amorphous In-Ga-Zn oxide (In:Ga:Zn = 1:1:2), O atom (of a hydroxyl; neighbours Zn at 1.95 Å (which has 4 O), Ga at 2.04 Å (5 O), In at 2.62 Å (4 O); H at 0.981 Å; 0.98 Å from the defect) at interstitial H (charge -1; as a hydroxyl; nearest metals Zn at 2.4 Å, Ga at 2.6 Å, Ga at 2.7 Å, Zn at 3.0 Å and Ga at 3.0 Å)
functional: r2SCAN meta-GGA
remark: such values missed their lab check; a learned potential made the glass; metals trap two of the electrons, and in HSE06 such forms are almost never as stable as charge +1
¹⁷O QCC (C_Q): -5.94 MHz
electric-field-gradient (EFG) asymmetry η: 0.74